Calculated properties

Task: estimate the r²SCAN+rVV10 result for ReHgO4 in No. 2.
Answer: density 7.54 g/cm³, energy above competing phases -26 meV/atom and cohesive energy 4.78 eV/atom
When ReHgO4 (phase not stated) is measured, the density is 7.23 g/cm³.

Q: What does r²SCAN give for Ti3CaN4 in No. 166?
A: The width of the clear window above the lowest plasmon is 0.00 eV, the width of the hyperbolic range of photon energy is 0.14 eV, the chroma C* is 13, the lightness L* is 47, the redness a* is 6 and the yellowness b* is -12.